[r2SCAN meta-GGA] amorphous Ni55W45 with one Ni atom replaced by Nb, mean over sites (remark: not checked against measurements; a learned potential made the glass; only 2 sites gave a value; sites were chosen for an easy hop of the host's atom): solute–vacancy binding energy for an adjacent Ni vacancy (positive = attraction) = 0.19 eV